{"compound": "BiSb3Se3Te3", "space_group": "Pm", "method": "PET-MAD-S 1.6+D3(BJ) (machine-learned potential)", "lowest ω_opt(Γ) (< 0 if imaginary) [1/cm]": 41.69}
{"compound": "Pb5S4Se", "space_group": "R-3m", "method": "r²SCAN", "remark": "doubtful", "electron effective mass m* [m_0]": 0.16}
{"compound": "Al1 As1 Ga1 N1", "space_group": "R3m", "system": "neutral N monovacancy, 28-atom supercell, referenced to the pure elements", "method": "GGA-PBE", "remark": "doubtful: it includes the strain energy of another functional's geometry", "defect formation enthalpy ΔH_f [eV]": 0.30}
{"compound": "sulvanite-type Cu3TaSe4", "system": "neutral Cu monovacancy, 32-atom supercell, referenced to the pure elements", "method": "SevenNet-l3i5 (machine-learned potential)", "defect formation enthalpy ΔH_f [eV]": 0.54}
{"compound": "In6 P1 Sb5", "space_group": "Pm", "method": "GGA-PBEsol", "length of lattice vector a [Å]": 7.866, "unit-cell edge length b [Å]": 4.534, "c-axis lattice parameter [Å]": 11.10}
{"compound": "KNa3Ba2Sn2O8", "space_group": "P1", "method": "PBE+D3(BJ)", "excess enthalpy over a mechanical mixture of C2/m K2BaSnO4 and C2/m Na2BaSnO4 [meV per atom]": 11.81}
{"compound": "Au1 Ir1 Sn2 Zr2", "space_group": "R3m", "system": "neutral Au monovacancy, 24-atom supercell, referenced to the pure elements", "method": "GGA-PBEsol", "defect formation enthalpy ΔH_f [eV]": 2.66}
{"compound": "Cd6 Hg2 Mg1 Se10 Zn1", "space_group": "P1", "method": "GGA-PBEsol", "electron effective mass m* [m_0]": 0.04}
{"compound": "demicheleite-(I) (BiSI)", "space_group": "Pnma", "system": "neutral Bi vacancy, 24-atom cell, from the pure elements", "method": "GGA-PBEsol", "defect formation enthalpy ΔH_f [eV]": 2.99}
{"compound": "In3 N1 P1 Sb1", "space_group": "P3m1", "system": "neutral P monovacancy, 24-atom supercell, referenced to the pure elements", "method": "WC", "remark": "doubtful: it includes the strain energy of another functional's geometry", "defect formation enthalpy ΔH_f [eV]": 1.12}
{"compound": "Cs1 K3 Se6", "space_group": "Cm", "method": "PET-MAD-S 1.6 (machine-learned potential)", "bulk modulus B [GPa]": 16}
{"compound": "α-GeTe", "space_group": "R3m", "system": "Bi atom occupying a Te lattice site, 1 out of 16", "method": "AM05", "calculated largest gap near E_F [eV]": 0.291, "measured": "undoped GeTe (R3m): optical gap 0.8 eV (crystalline, approximate absorption edge, probably Burstein-shifted above the true gap)"}
{"compound": "TaNbAl6", "space_group": "C2/m", "system": "Hg substituting for Al (next to 8 Al, 1 Nb and 3 Ta), 1 in 18", "method": "GGA-PBEsol", "substitutional energy [eV]": 0.99}
{"compound": "InCl", "space_group": "Cmcm", "system": "neutral H interstitial, 24-atom cell", "method": "GGA-PBE", "total spin magnetic moment of the cell [μ_B]": 0.951, "highest spin magnetic moment among all atomic sites [μ_B]": 0.205}
{"compound": "Al2 As2 In3 P3", "space_group": "Cm", "system": "(010) slab, 8.2-Å-thick slab", "method": "GGA-PBE", "calculated band gap [eV]": 1.31}
{"compound": "N2 Sc1 Y1", "space_group": "P4/mmm", "system": "(110) slab, 7.1-Å-thick slab", "method": "WC", "CBM depth below vacuum [eV]": 2.88}
{"compound": "Mn1 Pt1 S4", "space_group": "P2/m", "method": "rev-vdW-DF2", "highest spin magnetic moment among all atomic sites [μ_B]": 2.774}
{"compound": "akimotoite (MgSiO3)", "system": "(0001) slab, 13.7-Å-thick slab", "method": "r²SCAN", "CBM depth below vacuum [eV]": 0.62}
{"compound": "Ba1 O3 Ti1", "space_group": "Pm", "system": "neutral O monovacancy (next to 2 Ti), supercell of 30 atoms", "method": "HSE", "calculated occupied-unoccupied gap [eV]": 0.000, "highest spin magnetic moment among all atomic sites [μ_B]": 0.295}
{"compound": "ferroelectric orthorhombic HfO2", "system": "(100) slab, 7.8-Å-thick slab", "method": "GGA-PBEsol", "CBM depth below vacuum [eV]": 3.17, "measured": "HfO2 (phase not stated): electron affinity 2.7 eV"}
{"compound": "cubic SrF2", "space_group": "Fm-3m", "system": "(111) slab, 6.8-Å-thick slab", "method": "GGA-PBEsol", "ionization potential (IP) [eV]": 7.68, "measured": "SrF2 (Fm-3m): ionisation energy 10.96 eV (printed as work function, counted from valence band top)"}
{"compound": "In3Ga3Se2Te4", "space_group": "Cm", "method": "r2SCAN+D3(BJ)", "atomic volume [Å3/atom]": 31.9}
{"compound": "η-Fe2C", "system": "(001) slab, 7.0-Å-thick slab", "method": "GGA-PBE", "total magnetic moment per atom [μB/atom]": 1.20}
{"compound": "In1 P3", "space_group": "R-3m", "system": "neutral P self-interstitial, supercell of 32 atoms", "method": "GGA-PBE", "electronic DOS in a window of about ±0.4 eV centered on the Fermi energy [states/eV per atom]": 0.126}